| compound | symmetry | case | method | Q_Bader(Mo), q = +2 [e] | Q_Bader(Mo), q = +1 [e] | Q_Bader(Mo), q = 0 [e] | Q_Bader(Mo), q = -1 [e] |
|---|---|---|---|---|---|---|---|
| rhombohedral BaTiO3 | R3m | Mo replacing Ti (Mo_{Ti}) | r2SCAN meta-GGA | 2.83 | 2.58 | 2.33 | 2.08 |